Simulation summary

Mn2 Pd9 Zr1 [P4/mmm, #123], Ag_Pd (site 4 of 4), 1 of 18 replaced
functional: GGA-PBEsol
lattice constant a: 3.902 Å
lattice constant c: 11.71 Å
mean distance from the doped site to its 12 nearest neighbours: 2.792 Å
change in volume per atom: 0.675 %

Mo1 Nb1 Si1 [P6̄2m, #189], (101̄0) face, 17.9 Å slab
functional: GGA-PBEsol
computed band gap: 0.00 eV

Ge4 Ir1 [P3₁21, #152], Re_Ge (site 2 of 3), 1 of 24 replaced
functional: HSE
substitution energy: 2.56 eV

Hf₂AlC MAX phase, (101̄0) face, 11.2 Å slab
functional: HSE
work function: 3.78 eV

Ca3 Ni2 Sn4 [C2/m, #12]
functional: HSE
remark: doubtful: it includes the strain energy of another functional's geometry
formation energy: -0.52 eV per atom

Fe5Ga [C2/m]
functional: GGA-PBEsol
density of states within about 0.4 eV of the Fermi level: 0.747 states/eV per atom
spin polarisation near the Fermi level: 2.14 %
largest spin moment on one atom: 2.274 μB

Ba3 Nb2 O9 Sc1 [P3̄m1, #164], Ca_Ba (site 2 of 2), 1 of 6 replaced
functional: HSEsol
density of states within about 0.4 eV of the Fermi level: 0.191 states/eV per atom

ordered Zr₀.₅Ti₀.₅O₂ [I4₁md, #109], (110) face, 9.4 Å slab
functional: BLYP
electron affinity: 4.23 eV

CsH₆AsC₂Se₂ [C2/c, #15], Ge_As, 1 of 4 replaced
functional: TASK
net spin moment of the cell: 1 μB
largest spin moment on one atom: 0.233 μB

As4 Rh6 Sc1 [P6̄m2, #187], neutral V_Rh (4-fold site), 33-atom supercell, referenced to the pure elements
functional: optPBE-vdW
remark: doubtful: it includes the strain energy of another functional's geometry
formation energy: 0.28 eV

Fe2Co3Ni2 [R3m], (11-20) surface, 6.2 Å film
functional: r²SCAN
density of states within about 0.2 eV of the Fermi level: 0.808 states/eV per atom
spin polarisation near the Fermi level: -61.34 %
largest spin moment on one atom: 3.261 μB

Ge2SeTe [Pmc21], sheet, 2 layers
functional: r2SCAN+rVV10
mean distance to the nearest neighbour: 2.615 Å

InAlS2 [C2/m]
functional: HLE17
density of states within about 0.2 eV of the Fermi level: 0.067 states/eV per atom

AlB2-type MnB2 [P6/mmm], Zn substituting for Mn, 1 in 8
functional: DFT-LDA
density of states within about 0.4 eV of the Fermi level: 0.265 states/eV per atom
spin polarisation near the Fermi level: 10.75 %
net spin moment of the cell: 4.008 μB
largest spin moment on one atom: 2.943 μB

B1 Bi2 Sc4 [I4/mmm, #139]
functional: GGA-PBEsol
remark: without LO-TO splitting
highest zone-center phonon: 570 cm⁻¹

In4AlP4As [I-4m2], (100) surface, 6.2 Å film
functional: HSE03
electron affinity: 4.64 eV